Task: estimate the DFT-PBEsol result for rhombohedral YNiO3 in R-3c.
Answer: D(E) averaged from about 0.2 eV below to about 0.2 eV above EF 0.399 states/eV per atom

Q: What does r2SCAN+rVV10 give for 1T-SnS2?
A: The atomic volume is 23.1 Å3/atom.

Task: estimate the DFT-r2SCAN result for triclinic InB3AsPSb2 in P1.
Answer: formation enthalpy 0.21 eV per atom

Task: estimate the PET-OMat-S (machine-learned potential) result for CuNb2Sb3 in P-4m2.
Answer: bulk modulus 111 GPa